Calculated properties

crystal, space group, system, functional, remark, result
Si_Ta at the (10-11) twin boundary of WC-type TaN, -, one solute atom per 0.90 nm², PBEsol, not checked against measurements, segregation energy from a substitutional site in bulk TaN (negative if bound) (most stable site) -1.01 eV
amorphous oxide with a metal composition of In:Ga:Zn = 1:1:4, -, "Zn atom (neighbours O at 1.96, 1.97 and 2.04 Å; H at 1.59 Å; nearest metal Zn at 3.02 Å; 1.59 Å from the defect) at interstitial H (charge -1; as H on metal; nearest metals Zn at 1.6 Å, Ga at 2.2 Å, Ga at 2.6 Å, Ga at 3.0 Å and Zn at 3.1 Å)", HSE06 on r2SCAN geometries, such values missed their lab check; a learned potential made the glass; usually not the lowest form at this charge; includes a lasting rearrangement of the glass, quadrupole coupling C_Q of ⁶⁷Zn -20.8 MHz; field-gradient asymmetry η 0.28
"(100) surface of Si0.5Ge0.5, reconstructed p(2×2) with buckled dimers and initially bare, after adsorbing 8.2 H per square nanometre", -, "removal of one surface atom as SiH4(g), 1.23 nm² cell", r2SCAN+rVV10, "not checked against measurements; a rebuilt layer, which a real surface needn't reach; an upper bound; one random arrangement of the alloy", "removal energy (at the easiest site found, with any ligands taken from the surface) 4.00 eV"
O migration along a Σ3 [1-10](112) symmetric tilt boundary of bcc-Nb, -, -, PBEsol, the same calculation in r2SCAN missed its lab check, energy of the substitutional O above the most stable state of O there 2.08 eV; energy of the interstitial O above the most stable state of O there 0.00 eV
rutile GeO2, -, "Ru substituting for Ge, charge +1, spin 3/2, about D2h symmetry, nucleus: Ru with 6 O at 1.91 to 1.94 Å, part of the defect and with the most spin", DD-PBE0 on HSE06 geometries, not checked against measurements, quadrupole coupling eQVzz/h of ¹⁰¹Ru 59.6 MHz
adsorbed RuF4 on Al/Ru-terminated RuAl(110), -, -, RPBE//rev-vdW-DF2, "the same calculation in rev-vdW-DF2 missed its lab check on binding energies; some starts fell apart, so it may be short-lived", harmonic free energy of adsorption at 10 Pa (200 °C) -2.14 eV; harmonic free energy of adsorption at 10 Pa (300 °C) -1.84 eV; harmonic free energy of adsorption at 10 Pa (400 °C) -1.55 eV
"rearranged form of bare monoclinic ZrO2(001), after replacing 5.6 O per nm² by S", -, 1.07 nm² cell, r2SCAN+rVV10, "a rebuilt layer, which a real surface needn't reach", shift of the vacuum level from the unmodified surface (against the potential deep in the slab) 0.93 eV
glassy TiSi2O6, -, "one HCl molecule, at one cell's bottleneck, in a ring of 3 Ti, 3 Si and 6 O atoms, centred 2.05 Å from the nearest atom of the undisturbed glass, closest contact H to O 2.16 Å, at the transition state", r2SCAN+rVV10, "a learned potential made the glass; for the intact gas, which may also react with the glass", harmonic wavenumber of the guest with the glass held still (highest mode) 2850 cm-1; harmonic wavenumber of the guest with the glass held still (2nd highest mode) 510 cm-1; harmonic wavenumber of the guest with the glass held still (3rd highest mode) 450 cm-1; harmonic wavenumber of the guest with the glass held still (4th highest mode) 260 cm-1; harmonic wavenumber of the guest with the glass held still (5th highest mode) 230 cm-1
diamond-cubic Ge, "Fd-3m, cubic", substitutional Ce, HSE06, -, "distance from the Ce atom to its nearest neighbour, Ge (charge +1) 2.78 Å; displacement of the Ce atom from the lattice site (charge +1) 1.28 Å; distance from the Ce atom to its nearest neighbour, Ge (charge 0) 2.80 Å; displacement of the Ce atom from the lattice site (charge 0) 1.24 Å; distance from the Ce atom to its nearest neighbour, Ge (charge -1) 2.81 Å; displacement of the Ce atom from the lattice site (charge -1) 1.22 Å"
cubic ordered Mg0.25Zn0.75Se, "P-43m, cubic", "Hf substituting for Zn, an ordered alloy", r2SCAN, the spin is unsure, "unpaired electrons (charge +2) 0.0; unpaired electrons (charge +1) 1; unpaired electrons (charge 0) 0.0; local moment on the Hf atom (charge +1, in its PAW sphere) 0.61 μB"
"hydroxylated α-cristobalite SiO2(101) (single silanols, 4.9 OH/nm²)", -, "band of the Si-O stretch of OH bonded to Si (mixed with the bend of OH bonded to Si; motion of the slab's own bonds; the 3rd highest in wavenumber of 3 such; one mode per cell) at the reacting site after the step O-H* + SiPh(OMe)3 → O-SiPh(OMe)2* + MeOH, 1.6 nm² cell", PBEsol, "not checked against measurements; another conformer than in r2SCAN+rVV10; the product may have lower forms; rough, from few k-points", "infrared intensity (per cell, summed over both in-plane directions) 95 km/mol"
orthorhombic RhSi, "Pnma, orthorhombic", "vacancy-mediated Sn diffusion, on Si's site, paired with a vacancy of Si, axes b < a < c", RPBE on r2SCAN geometries, the same calculation in r2SCAN missed its lab check, activation energy of diffusion at a fixed vacancy concentration 0.99 eV